Simulation summary

Mg2Ti2Se5 (space group P-3)
functional: r²SCAN+rVV10
V/N: 20.7 Å³/atom

Y3ScP4 (space group R-3m)
functional: r2SCAN
V/N: 21.9 Å³/atom

Zr2Nb4Mn12Ga9C9 (space group C2/m)
functional: r2SCAN
modulus of rigidity (G): 102 GPa
modulus of elasticity in tension: 244 GPa

CaCu5-type GdFe5
functional: r2SCAN
maximum on-site magnetic moment: 7.41 μB
μ0M: 0.65 T
absolute value of the spin polarization at EF: 62 %
ferromagnetic stabilization energy relative to the lowest competing magnetic order: -92 meV per magnetic atom
observed: saturation magnetisation 0.691 T (CaCu5 type, 0 K)

AuIrO4 (space group P-1)
functional: r2SCAN
magnetization M: 0.00 μB/atom

BiSi2Se6 (space group P-1)
functional: r2SCAN
magnetization M: 0.00 μB/atom

ZnBeSe2 (space group Pna2_1)
functional: r²SCAN+rVV10
magnetization M: 0.00 μB/atom

La5Ni2As (space group Cc)
functional: r2SCAN
magnetization M: 0.00 μB/atom

Y8Si (space group P21/c)
functional: r2SCAN
remark: the magnetic order is undecided
maximum on-site magnetic moment: 0.42 μB
μ0M: 0.19 T
absolute value of the spin polarization at EF: 2 %
ferromagnetic stabilization energy relative to the lowest competing magnetic order: 1 meV per magnetic atom

rock-salt AlN
functional: AFQMC on cohesion (with the RPA's size correction)
atomisation energy per atom calculated with AFQMC: 5.66 eV/atom
correlation fraction of the cohesive energy (E_coh^corr/E_coh): 38 %
observed: AlN (P63mc): cohesive energy 267.8 kcal/mol

MgAlSb (space group Cm)
functional: r²SCAN+rVV10
ρ_calc: 3.79 g/cm^3
energy relative to competing phases: 94 meV/atom
cohesive energy: 3.02 eV/atom
density of states at the Fermi level: 0.16 per eV per atom

CdMoTe2 (space group Pm)
functional: r²SCAN+rVV10
V/N: 31.2 Å³/atom